Simulation summary

When C8H10Br3Cu2NO2 (P-1) is calculated with r2SCAN+rVV10, the calculated least direct gap is 0.26 eV.
When the Fe-Cu-Zn compound FeCu₂Zn (P4mm) is calculated with DFT (r2SCAN), the field gradient Vzz (Fe) is 5.67 ×10²¹ V/m², the field gradient's asymmetry (Fe) is 0.00, the field gradient Vzz (Zn) is -1.89 ×10²¹ V/m², the field gradient's asymmetry (Zn) is 0.00, the quadrupole coupling size (Zn) is 5.57 MHz and the highest NQR line (Zn) is 1.67 MHz.
When the Sc-Pt-Al compound ScPt₅Al₂ (I4/mmm) is calculated with DFT (r2SCAN), the bulk modulus is 210 GPa.
We ran DFT (r2SCAN) on the Y-Pd-Al compound YPdAl₄ (Cmcm) and found that its electrons per atom (filled shells, Y 4d) is 2.3, its band centre from the Fermi level (filled shells, Y 4d) is -2.42 eV, its electrons per atom (filled shells, Pd 4d) is 9.3, its band centre from the Fermi level (filled shells, Pd 4d) is -4.61 eV, its electrons per atom (filled shells, Al 3p) is 2.1 and its band centre from the Fermi level (filled shells, Al 3p) is -3.44 eV.
We ran DFT (r2SCAN) on the W-Mn-Ru-Ga compound WMnRuGa (F4̄3m) and found that its permittivity at 633 nm (ε1) is 38 and its permittivity at 633 nm (ε2) is 34.
When RbNa2Sn2Cl7 (Imm2) is calculated with r2SCAN+rVV10, the distance to the next valence band is 0.36 eV.
We ran r2SCAN+U on MgNi₂(PO₄)₂ (C2/c) and found that its energy above hull is 37 meV/atom and its density is 3.91 g/cm³.
We ran r2SCAN + spin-orbit coupling on Cs₂B₁₂I₁₂ (R3̄) and found that its valence spin splitting is 0.00 meV, its valence spin splitting coefficient α is 0.00 eV Å, its conduction spin splitting is 0.00 meV and its conduction spin splitting coefficient α is 0.00 eV Å.
When Pu2Pt2In (P4/mbm) is calculated with DFT (r2SCAN) (remark: metallic, and in good metals electrons carry most of the heat), the bulk over shear modulus is 2.80, the longitudinal sound speed is 3.20 km/s, the transverse sound speed is 1.57 km/s, the mean sound speed is 1.77 km/s, the Debye temperature is 186 K and the minimum lattice thermal conductivity is 0.44 W/(m K).
We ran DFT (r2SCAN) on CaC2O4 (C2/m) and found that its shear modulus is 14.1 GPa, its Young's modulus is 38.6 GPa, its Poisson ratio is 0.37, its density is 1.94 g/cm³, its hydrostatic bulk modulus is 45.9 GPa and its universal anisotropy index is 16.
We ran r2SCAN+U on CaCdCoF₆ (calcium cadmium cobalt fluoride) (P3̄1c) and found that its electron mass (in the ab plane) is 0.55 m_e and its electron mass (along c) is 0.56 m_e.
When the Ni-Pt compound NiPt (P4/nmm) is calculated with DFT (r2SCAN), the resistivity times mean free path along worst axis is 8.47 ×10⁻¹⁶ Ω m² and the spin polarisation of current is 25 %.